We ran r2SCAN on r2SCAN+rVV10 geometries on one H2 molecule in amorphous ZrSiO4 (remark: not checked against measurements; a learned potential made the glass) and found that its median of ETS − E_gas for permeation over 5 cells (TS: highest point of the easiest path through the glass, gas: free-gas reference state) is 1.03 eV and its overall diffusion barrier along the optimal minimum-energy path (MEP) through the glass, referenced to the lowest-energy site (5-cell median) is 1.06 eV.
We ran PBE0-D3(BJ) on r2SCAN+rVV10 geometries on one H2 molecule in glassy MgAl2O4 (at one cell's bottleneck, in a ring of 3 Al, 1 Mg and 4 O atoms, centred 1.68 Å from the nearest atom of the undisturbed glass, closest contact H to Al 1.89 Å) (remark: not checked against measurements; a learned potential made the glass) and found that its overall permeation barrier along the optimal minimum-energy path (MEP) through the glass, referenced to the isolated gas species is 1.82 eV and its diffusion barrier (highest point on the lowest-barrier path through the glass, relative to the lowest-energy site) is 1.60 eV.
We ran r2SCAN on r2SCAN+rVV10 geometries on one N2 molecule in glassy MgSiO3 (at one cell's bottleneck, in a ring of 3 Mg, 3 Si and 6 O atoms, centred 1.86 Å from the nearest atom of the undisturbed glass, closest contact N to O 2.41 Å) (remark: not checked against measurements; a learned potential made the glass; bonds of the glass change; one of the path's saddles is unconfirmed, so the barrier may be too low; a lower path may be missing) and found that its overall permeation barrier along the optimal minimum-energy path (MEP) through the glass, referenced to the isolated gas species is 3.84 eV and its diffusion barrier (highest point on the lowest-barrier path through the glass, relative to the lowest-energy site) is 3.27 eV.
When one Ne atom in amorphous SnO2 (at one cell's bottleneck, in a ring of 5 Sn and 5 O atoms, centred 1.67 Å from the nearest atom of the undisturbed glass, closest contact Ne to O 2.22 Å) is calculated with r2SCAN+rVV10 (remark: not checked against measurements; a learned potential made the glass), the overall permeation barrier along the optimal minimum-energy path (MEP) through the glass, referenced to the isolated gas species is 1.77 eV, the diffusion barrier (highest point on the lowest-barrier path through the glass, relative to the lowest-energy site) is 1.62 eV and the ΔE_ZPE for the barrier to permeation is 0.04 eV.
We ran PBE0-D3(BJ) on r2SCAN+rVV10 geometries on one Kr atom in glassy Al3O3N (at one cell's bottleneck, in a ring of 5 Al, 3 N and 2 O atoms, centred 1.85 Å from the nearest atom of the undisturbed glass, closest contact Kr to Al 2.33 Å) (remark: not checked against measurements; a learned potential made the glass; bonds of the glass change; a lower path may be missing) and found that its overall permeation barrier along the optimal minimum-energy path (MEP) through the glass, referenced to the isolated gas species is 7.43 eV and its diffusion barrier (highest point on the lowest-barrier path through the glass, relative to the lowest-energy site) is 4.78 eV.
When one triplet O2 molecule in a-SiOₓ (x = 1.75, Si40O70 model) (at one cell's bottleneck, in a ring of 7 Si and 7 O atoms, centred 1.9 Å from the nearest atom of the undisturbed glass, closest contact O to O 2.48 Å) is calculated with rev-vdW-DF2 on r2SCAN+rVV10 geometries (remark: not checked against measurements; the glass is a bond-switching model; the search can miss sites where the gas takes an electron or reacts), the overall permeation barrier along the optimal minimum-energy path (MEP) through the glass, referenced to the isolated gas species is 1.03 eV and the diffusion barrier (highest point on the lowest-barrier path through the glass, relative to the lowest-energy site) is 1.28 eV.
When one Xe atom in glassy GeS2 (in the limiting constriction of one cell, whose centre lies 1.48 Å from the nearest atom of the undistorted network, shortest contact 3.29 Å for Xe···S) is calculated with rev-vdW-DF2 on r2SCAN+rVV10 geometries (remark: not checked against measurements; a learned potential made the glass; the barrier is only a lower bound for its path; the top is approximate, as no saddle converged), the overall permeation barrier along the optimal minimum-energy path (MEP) through the glass, referenced to the isolated gas species is 1.09 eV and the diffusion barrier (highest point on the lowest-barrier path through the glass, relative to the lowest-energy site) is 1.20 eV.
We ran rev-vdW-DF2 on r2SCAN+rVV10 geometries on one H2 molecule in glassy GeSe2 (at one cell's bottleneck, in a ring of 11 Ge and 11 Se atoms, centred 2.54 Å from the nearest atom of the undisturbed glass, closest contact H to Se 2.60 Å) (remark: not checked against measurements; a learned potential made the glass) and found that its overall permeation barrier along the optimal minimum-energy path (MEP) through the glass, referenced to the isolated gas species is 0.25 eV and its diffusion barrier (highest point on the lowest-barrier path through the glass, relative to the lowest-energy site) is 0.37 eV.
When one triplet O2 molecule in glassy Y2Si2O7 (at one cell's bottleneck, in a ring of 2 Y, 4 Si and 6 O atoms, centred 1.34 Å from the nearest atom of the undisturbed glass, closest contact O to O 2.39 Å) is calculated with rev-vdW-DF2 on r2SCAN+rVV10 geometries (remark: not checked against measurements; a learned potential made the glass; bonds of the glass change; the search can miss sites where the gas takes an electron or reacts; a lower path may be missing), the overall permeation barrier along the optimal minimum-energy path (MEP) through the glass, referenced to the isolated gas species is 2.40 eV and the diffusion barrier (highest point on the lowest-barrier path through the glass, relative to the lowest-energy site) is 2.15 eV.
When one CH4 molecule in amorphous SiCN:H with a hydrogen content of 21 at.% (simulation cell Si46N32C26H28) (at one cell's bottleneck, in a ring of 10 Si, 6 C and 4 N atoms, centred 1.82 Å from the nearest atom of the undisturbed glass, closest contact H to H 1.73 Å) is calculated with PBE0-D3(BJ) on r2SCAN+rVV10 geometries (remark: not checked against measurements; the glass is a bond-switching model; for the intact gas, which may also react with the glass), the overall permeation barrier along the optimal minimum-energy path (MEP) through the glass, referenced to the isolated gas species is 0.83 eV.
When one CH4 molecule in glassy As2Se3 (in the limiting constriction of one cell, whose centre lies 2.2 Å from the nearest atom of the undistorted network, shortest contact 2.57 Å for H···As) is calculated with r2SCAN on r2SCAN+rVV10 geometries (remark: not checked against measurements; a learned potential made the glass; one of the path's saddles is unconfirmed, so the barrier may be too low; a lower path may be missing), the overall permeation barrier along the optimal minimum-energy path (MEP) through the glass, referenced to the isolated gas species is 1.42 eV and the diffusion barrier (highest point on the lowest-barrier path through the glass, relative to the lowest-energy site) is 1.25 eV.
When one Ar atom in glassy InGaZnO4 (in the limiting constriction of one cell, whose centre lies 0.75 Å from the nearest atom of the undistorted network, shortest contact 2.70 Å for Ar···In) is calculated with PBE0-D3(BJ) on r2SCAN+rVV10 geometries (remark: not checked against measurements; a learned potential made the glass; bonds of the glass change; the gas only turns or shifts at the saddle; a lower path may be missing), the overall permeation barrier along the optimal minimum-energy path (MEP) through the glass, referenced to the isolated gas species is 4.67 eV and the diffusion barrier (highest point on the lowest-barrier path through the glass, relative to the lowest-energy site) is 2.97 eV.
We ran r2SCAN+rVV10 on one NH3 molecule in glassy GeO2 (remark: not checked against measurements; a learned potential made the glass; in some cells a lower path may be missing, or one of the path's saddles is unconfirmed, so the barrier may be too low) and found that its median of ETS − E_gas for permeation over 5 cells (TS: highest point of the easiest path through the glass, gas: free-gas reference state) is 0.09 eV, its median ZPE-corrected permeation barrier over 5 cells, from the free gas to the highest point of the easiest path through the amorphous network is 0.21 eV, its overall diffusion barrier along the optimal minimum-energy path (MEP) through the glass, referenced to the lowest-energy site (5-cell median) is 1.37 eV and its migration energy Em including zero-point energy (highest point of the easiest path across the glass, relative to the most stable site, 5-cell median) is 1.36 eV.
When one NH3 molecule in glassy TiSi2O6 is calculated with r2SCAN on r2SCAN+rVV10 geometries (remark: not checked against measurements; a learned potential made the glass; in some cells one of the path's saddles is unconfirmed, so the barrier may be too low, or a lower path may be missing, or counted from a lower form of the glass), the median of ETS − E_gas for permeation over 5 cells (TS: highest point of the easiest path through the glass, gas: free-gas reference state) is 0.56 eV and the overall diffusion barrier along the optimal minimum-energy path (MEP) through the glass, referenced to the lowest-energy site (5-cell median) is 1.39 eV.
When one Kr atom in glassy Zr2Al2O7 (in the limiting constriction of one cell, whose centre lies 0.89 Å from the nearest atom of the undistorted network, shortest contact 2.59 Å for Kr···O) is calculated with r2SCAN on r2SCAN+rVV10 geometries (remark: not checked against measurements; a learned potential made the glass; bonds of the glass change; the gas only turns or shifts at the saddle; a lower path may be missing), the overall permeation barrier along the optimal minimum-energy path (MEP) through the glass, referenced to the isolated gas species is 6.66 eV and the diffusion barrier (highest point on the lowest-barrier path through the glass, relative to the lowest-energy site) is 2.46 eV.
We ran rev-vdW-DF2 on r2SCAN+rVV10 geometries on one N2 molecule in amorphous CaMgSi2O6 (at one cell's bottleneck, in a ring of 1 Ca, 1 Mg, 4 Si and 6 O atoms, centred 1.71 Å from the nearest atom of the undisturbed glass, closest contact N to Ca 2.47 Å) (remark: not checked against measurements; a learned potential made the glass; bonds of the glass change) and found that its overall permeation barrier along the optimal minimum-energy path (MEP) through the glass, referenced to the isolated gas species is 2.11 eV and its diffusion barrier (highest point on the lowest-barrier path through the glass, relative to the lowest-energy site) is 1.44 eV.